Simulation summary

Formula & Symmetry & Functional & Incompressibility [GPa] \\
\hline
Cu3AlIn2O6 & C2/m & DFT-PBEsol & 149 \\
Pt6Ge2Si & P-6 & PET-OMAD-S (machine-learned potential) & 206 \\